At the PET-OMAD-S (machine-learned potential) level, KBeP (P63/mmc) shows a Hill-averaged shear modulus G$_H$ of 37.15 GPa, an E$_{Hill}$ of 88.28 GPa, a stiffness matrix element C11 of 138.4 GPa, a stiffness matrix element C12 of 26.93 GPa, a stiffness matrix element C13 of 10.10 GPa and a stiffness matrix element C33 of 76.13 GPa. According to PET-MAD-S 1.6 (machine-learned potential), Ba$_3$BN$_3$ (#123) has a V/N of 20.9 Å^3/atom. According to PBEsol, TaNbAl (#107) has a lowest zone-centre optic mode frequency (negative when imaginary) of 164.6 cm-1, a phonon-limited basal-plane resistivity at 300 K of 60.69 μΩ·cm, a phonon-limited electrical resistivity ρ$_c$ at 300 K of 39.28 μΩ·cm, a λ$_{ep}$ of 0.714 and an electronic mean free path at T = 300 K of 2.119 nm. According to GLLB-SC, Ca$_2$CdO$_3$ (#164) has a calculated energy band gap of 4.58 eV. According to LDA, GaBP$_2$ (#115) (at 2 GPa) has a V/N of 15.1 Å^3/atom. At the rVV10 level, AgLaPt (#129) shows an E$_f$ of -0.83 eV per atom. At the HSE06 level, RbNa$_2$P (#59) shows a calculated smallest direct gap of 0.819 eV. At the PET-OMat-S (machine-learned potential) level, ZnPt$_2$In (#25) shows a lowest zone-centre optic mode frequency (negative when imaginary) of 42.14 cm-1. According to B3LYP, antifluorite Mg$_2$C (+2.25% biaxial strain in the (110) plane, other dimensions held) has a calculated smallest direct gap of 2.492 eV. According to MACE-MPA-0 (machine-learned potential), WMo4C5 (P-6m2) has a bulk modulus B$_0$ of 389 GPa. According to HSEsol, CaPd2Pt2Ag (Imm2) has a V/N of 17.2 Å^3/atom. At the rVV10 level, Sr$_2$CdI$_6$ (#12) (on the lattice of Sr2MgI6) shows a calculated smallest direct gap of 1.899 eV. At the HSE06 level, Y$_6$WO$_{12}$ (#148) (+2.4% uniaxial strain along [0001], other dimensions held) shows a calculated energy band gap of 4.76 eV. At the rVV10 level, Ge3S4Te2 (P-3m1) shows a V/N of 23.4 Å^3/atom. At the PET-OMat-S (machine-learned potential) level, Ca2RhAuN (P4/mmm) shows a Hill-averaged shear modulus G$_H$ of 42.50 GPa, an E$_{Hill}$ of 108.4 GPa, a stiffness matrix element C11 of 121.4 GPa, a stiffness matrix element C12 of 29.71 GPa, a stiffness matrix element C13 of 43.59 GPa and a stiffness matrix element C33 of 318.3 GPa. At the PBEsol level, ZnBiO$_2$I (#107) (remark: doubtful: the cell is unstable against strain in DFT) shows a stiffness matrix element C11 of 108.3 GPa, a stiffness matrix element C12 of 47.60 GPa, a stiffness matrix element C13 of 8.86 GPa, a stiffness matrix element C33 of 41.54 GPa and a stiffness matrix element C44 of -15.16 GPa. According to DD-r2SCANH, LiBeP (#216) has a calculated energy band gap of 2.05 eV. According to r2SCAN, Nb$_2$MoCo (#123) (+2.4% uniaxial strain along [001]) has a V/N of 15.9 Å^3/atom. At the PBEsol level, PtSi$_4$C$_4$Sn (#156) (+0.5% biaxial strain in the (11-20) plane) (remark: without LO-TO splitting) shows a highest optical phonon frequency at Γ of 882 cm-1. According to r2SCAN, Ba$_2$CaZnO$_4$ (#65) has a relative permittivity ε$_r$ (electronic contribution, averaged over directions) of 4.218 and a n$_{avg}$ (long-wavelength limit, mean over directions) of 2.054. At the PBEsol level, KHBr$_2$ (#140) shows an electron band mass of 0.34 m_e. According to SCAN+rVV10, In$_2$Bi$_2$S$_5$ (#164) (on the lattice of In2Bi2Se5) has a density of electronic states g(E) within roughly 0.2 eV on either side of the Fermi level of 0.258 states/eV per atom. According to PBEsol, Cd$_2$Zn$_2$SSe$_3$ (#38) has a directional harmonic mean hole mass ⟨1/m$_h$*⟩⁻¹ of 0.202 m_e, a Hill-averaged shear modulus G$_H$ of 21.51 GPa, an E$_{Hill}$ of 57.68 GPa, a frequency of the highest optical mode at Γ in the computed cell of 275.5 cm-1, a Voigt-Reuss-Hill Poisson ratio ν$_{VRH}$ of 0.341 and a polycrystalline longitudinal elastic wave velocity v$_l$ of 4.082 km s⁻¹. At the HISS+SOC level, La$_2$PTe (#123) shows a calculated energy band gap of 0.00 eV.